First-principles data

| Compound | Symmetry | System | Functional | Remark | Result |
|---|---|---|---|---|---|
| HfO$_2$ (hafnium(IV) oxide) | Pca2$_1$, orthorhombic | C–F defect pair (C$_{O}$–F$_{O}$), charge +1, at a 3-fold site of O, C1 symmetry, atom: the defect's F, with 3 Hf and 2 O as neighbours | r²SCAN | the structure may be metastable in r2SCAN | on-site force constant along the stiffest axis (all other atoms fixed) 13.9 eV/Å²; middle eigenvalue of the on-site force-constant matrix with all other atoms held fixed 6.53 eV/Å²; smallest eigenvalue of the on-site force-constant matrix with all other atoms held fixed 4.02 eV/Å² |
| reconstructed OH-terminated amorphous SiO$_2$ surface with 1.4 HCl/nm² added | - | recoil ejection of SiCl(OH) from the surface, recoil: 17.84 eV to whole SiCl(OH), direction: outward normal, Si-O bonds to surface: 2, depth of group's Si below highest atom: 2.65 Å, cell: 1.45 nm², temperature: 0 K, one trajectory | r2SCAN molecular dynamics | may be off, as the trajectory didn't conserve energy well; a learned potential made the glass | net potential-energy increase ΔE$_p$ after 170.2 fs 11.94 eV |
| 4H-carborundum | P6$_3$mc, hexagonal | F–vacancy defect pair (F$_{C}$–V$_{C}$), 4H host, C1-symmetric defect of net charge +2 | PBEsol at r2SCAN's lattice | - | F–Si separation averaged over 2 neighbours of the defect's fluorine atom (96-site supercell, single-k-point sampling) 1.938 Å |
| outward C diffusion at ZrSi$_2$(021) (Si-terminated) | - | c < a < b setting, C coverage 1.6 nm⁻², lowest-energy subsurface site (depth ≤ 2.58 Å) → lowest-energy surface site | r2SCAN+rVV10 on rescaled rev-vdW-DF2 geometries | not checked against measurements; a host atom moved far off its site | E$_a$ (overall, without ZPE) 1.11 eV |
| wurtzite-phase AlN(0001) film with top and bottom HfN(110) electrodes shorted together | - | monodomain ferroelectric 8 cation layers thick, rocksalt-structured HfN strained to be commensurate with it, sharp interfaces | TASK on r2SCAN+rVV10 geometries | not checked against measurements | internal electric field along the film normal (positive along the polarization) -7.1 MV/cm |
| BPSG (Si$_{28}$B$_6$P$_4$O$_{75}$ model, Si:B:P = 14:3:2) | - | reaction Si-O + HBr → Si-Br + H-O of one molecule with one Si-O bond, at one typical 1.61 Å bond of the attacked SiO4 unit, leaving O shared by 2 Si with a bond angle of 150°, product-state values | r2SCAN+rVV10 | the glass is a bond-switching model | internuclear distance r between the attacked silicon and the leaving oxygen 3.39 Å; distance between the attacked Si and the Br of the molecule 2.19 Å; internuclear distance r from the transferred H to the Br of the attacking molecule 2.70 Å; distance between the leaving O and the transferred H 0.96 Å |
| α-aluminum(III) oxide | R-3c, rhombohedral | C–vacancy defect pair (C$_{Al}$–V$_{Al}$), charge +2, C1 but nearly C3 symmetry, local vibrational mode: the highest of 3 | r²SCAN | its lab check passed, but had no case like this; the ground state's spin is unsure; a nearby empty level may soften the modes too much | vibrational frequency in the harmonic approximation 1471 cm^-1; harmonic frequency with ¹³C substituted for ¹²C at the defect C atom 1428 cm^-1; harmonic wavenumber after ¹⁶O → ¹⁸O isotopic substitution of one oxygen atom 1.29 Å from the defect's carbon 1458 cm^-1 |
| a single W adatom at an A step (with a square microfacet) of Rh(111) | - | - | r2SCAN+rVV10 | this method missed its lab check on metal adatoms; the adatom is metastable, as it's lower once it enters or rearranges the surface; the slab's magnetism may be an artefact | atomic adsorption energy at the ascending step edge, relative to the free atom (negative if bound) -7.850 eV |
| wurtzite AlN | P63mc | C on N's site next to a vacancy of Al, net spin 1 μB at charge +1 and 0 μB at charge 0, in a metastable form at charge +1 | r²SCAN | it has rearranged away from the named sites; one charge is never the lowest (negative U); the same atoms are lower as another defect; this method missed its lab check | transition level ε(+1/0) measured from the VBM 1.53 eV; transition level ε(+1/0) measured down from the CBM 3.38 eV |
| bare Ru(10-10) | - | ordered monolayer of the phosphonic acid C12H27O3P (R-PO(OH)2 → RPO3H* + ½ H2, R = dodecyl), 3.49 molecules per nm², 2 per cell | optB88-vdW on rev-vdW-DF2 geometries | not checked against measurements; noisy by about 0.05 eV | Φ$_{bare}$ 5.04 eV |
| Co(iPr-dad)2 adsorbed on Si-terminated CoSi2(111) precovered with 6.1 Co per nm² | - | 1.49 nm² cell, iPr-dad: 1,4-diisopropyl-1,4-diazabutadiene | optB88-vdW//rev-vdW-DF2 | the same calculation in rev-vdW-DF2 missed its lab check on clean surfaces; it binds differently on the clean surface | change in E$_{ads}$ with respect to the pristine surface (positive = less strongly bound) -1.73 eV |
| clean Mo(110) surface | - | band of the rock of CH3 bonded to C (mixed with the wag of CH2 bonded to C and three Mo; C-C stretch of CH3 bonded to C; the higher in wavenumber of 2 such; one mode per cell) at the reacting site before the step Et* → CH2=CH2* + H* (earlier: Et is adsorbed alone), 1.1 nm² surface cell | PBEsol | such values missed their lab check in r2SCAN+rVV10 | vibrational frequency in the harmonic approximation 1022 cm^-1 |
| amorphous InZnO_x (In/Zn = 1/1) | - | mean spectrum of 56 random O atoms, no defects present, broadening width 1 eV, energy scale anchored to the peak measured in ZnO | r2SCAN with half a core hole | not checked against measurements; a learned potential made the glass | absolute height of the 1st of 2 peaks in the oxygen K-edge absorption spectrum 0.93 Mb; O K-edge absorption cross section at the 2nd of 2 peaks 0.91 Mb |